Calculations on the etch step (*Si)2SiBr2 + Br(g) → (*Si)SiBr3 + *Si• (Br• breaking the Si-Si back bond; once the site has reacted with 1 HBr) on Si(111) with every top Si atom bearing a single H (periodic surface cell, 1.15 nm² in area) with HSE06-D3(BJ)//r²SCAN+rVV10 with a ωB97M-V cluster correction (remark: not checked against measurements; without the halogen atom's spin-orbit coupling) yield an energy of adsorption before the reaction step (negative if bound) of -0.29 eV.
Calculations on the etch step (*O)3SiF + Cl2(g) → (*O)2SiClF + *OCl (Cl2 breaking the Si-O back bond) on amorphous SiO2 with 4.1 OH per nm² (at the Si that starts bonded to F at 1.58, O at 1.60, O at 1.61 and O at 1.63 Å, whose 1.63 Å bond breaks, 1.45 nm² cell) with HSE06-D3(BJ)//r²SCAN+rVV10 with a ωB97M-V cluster correction (remark: not checked against measurements; one patch of a glass that a learned potential made; one site of one small amorphous model; the reference surface relaxed to a lower form; the surface is metastable, as it has a lower form) yield an energy change on adsorption of the intact reactant (negative if bound) of -0.44 eV and an energy change on forming the product from the separated reactants of 0.66 eV.
With r²SCAN+rVV10, we obtain for the reaction Mg(C5H5)2(g) + H* → MgC5H5* + C5H6(g) (exchange with a surface group; the molecule's C atom bonds to the surface group's H atom, and the rest of the molecule stays on the surface) at a surface N adatom on In₀.₂₅Ga₀.₇₅N(0001) 2×2 (N adatoms, H-covered) (slab model with a 1.11 nm² lateral cell) (remark: not checked against measurements; one random arrangement of the alloy) an energy of adsorption before reaction, with negative values for bound states of -1.58 eV, an overall reaction energy, from separated reactants to separated products of 0.74 eV, an energy change from separated reactants to products still adsorbed on the surface of -0.05 eV and an energy required to desorb the gaseous product of 0.79 eV.
With ωB97M-V//r²SCAN+rVV10 with a CCSD(T) cluster correction, we obtain for the etch step (*Ge)(*GeH)(*Si)SiH + H2O(g) → (*Ge)(*GeH)(*Si)Si(OH) + H2(g) (H2O replacing H) on Si0.5Ge0.5(100)-(2×1), with one H on each dimer atom (at a site where one Si atom starts bonded to H at 1.49, Si at 2.36, Ge at 2.40, Ge at 2.45 Å, 1.22 nm² cell) (remark: not checked against measurements; one random arrangement of the alloy) an energy of adsorption before the reaction step (negative if bound) of -0.25 eV, a net reaction energy including product desorption, relative to the separated reactants of -0.54 eV, a reaction energy with products still adsorbed, relative to the separated reactants of -0.64 eV and an E_des(product) of 0.10 eV.